Simulation summary

With LAK on r2SCAN geometries, we obtain for an O atom (neighbours Ga at 1.86 Å (which has 4 O), Zn at 2.05 Å (5 O), Ga at 2.06 Å (3 O), In at 2.36 Å (5 O); 2.63 Å from the defect) at an O vacancy (charge 0; the missing O was bonded to 2 In, 1 Ga and 1 Zn; nearest metals Ga at 1.5 Å, Zn at 2.2 Å, In at 2.3 Å, In at 2.8 Å and Ga at 3.3 Å) in InGaZnO₄ (amorphous, quench rate = 270 K/ps) (remark: such values missed their lab check; a learned potential made the glass) a C_Q (e²qQ/h) of ¹⁷O of 2.54 MHz and an asymmetry ηQ of the quadrupole coupling tensor of 0.62.
With detailed balance with unit sticking on optB88-vdW//rev-vdW-DF2, we obtain for CH₃NC(CH₃)NCH₂ on the Sc/Si-terminated ScSi(010) surface (c < a < b setting) (remark: the same calculation in rev-vdW-DF2 missed its lab check on binding energies; the program warned about an electronic state) a lg(k_des/s⁻¹) at T = 200 °C of -17.5, a lg(k_des/s⁻¹) at T = 300 °C of -11.2 and a lg(k_des/s⁻¹) at T = 400 °C of -6.8.
Calculations on the gas-phase DI process e⁻ + ZrCl₂(OH) → 2e⁻ + ZrCl₂⁺ + OH with PBE0-D3(BJ)//ωB97X-D3(BJ) (remark: not checked against measurements) yield a thermodynamic energy threshold E_thr at 0 K of 12.77 eV.
Calculations on the reaction Ru(chd)(CO)3 → Ru(chd)(CO)2* + CO* (Ru(chd)(CO)3 = tricarbonyl(1,3-cyclohexadiene)ruthenium) at a full inhibitor layer of bis(dimethylamino)dimethylsilane (bound by SiMe2(NMe2)2 → SiC6H17N2* + ½ H2; 1.9 per nm²) on Ru (0001), bare (supercell area 1.57 nm², p_gas = 10 Pa) with transition-state theory on r2SCAN+rVV10 (remark: not checked against measurements; from a constrained structure, not a true saddle; the inhibitors move aside, over an unknown barrier; the rate leaves out the wait in a deeper state, so may be far too fast; the top may be a constrained point on the way into the layer; with estimated vibrations) yield a log10(net TOF / s⁻¹) at 150 °C, without competing reactions of -7.9, a log10(net TOF / s⁻¹) at 250 °C, without competing reactions of -6.8 and a log10(net TOF / s⁻¹) at 350 °C, without competing reactions of -6.0.